Formula, Space group, Case, Method, Work function [eV]
Pd₁₆B₃, #15, (310) slab, r2SCAN meta-GGA, 4.72
K₂B₃C₂N, #5, (001) slab, r2SCAN+rVV10, 2.58
ThPtSi, #109, (110) slab, r2SCAN meta-GGA, 3.66
Pd4SnSb3, Imm2, (100) surface, r2SCAN meta-GGA, 4.70
VAl14, P42/mnm, (110) surface, r2SCAN meta-GGA, 4.20
MgCuGa₂, #123, (102) slab, r2SCAN meta-GGA, 4.10
YThCu₆Be₄, #191, (10-11) slab, r2SCAN meta-GGA, 3.73
MoB₄, #166, (01-12) slab, DFT-LDA, 5.00